DFT results

alpha-quartz SiO2 (space group P3_221), defect pair of N substituting for O and C substituting for O (N_O–C_O), most stable geometry for each charge state; DD-r²SCAN (remark: the supercell may bias an open shell's anisotropy; depends on the cell's size; not checked against measurements); slope of the defect formation energy versus biaxial strain in the (001) plane (tensile positive) for charge state 0 88 meV/%; minimum ∂E_form/∂ε over orientations, uniaxial tension along [100] with lateral relaxation, charge state 0 -39 meV/%; maximum ∂E_form/∂ε over orientations, uniaxial tension along [100] with lateral relaxation, charge state 0 118 meV/%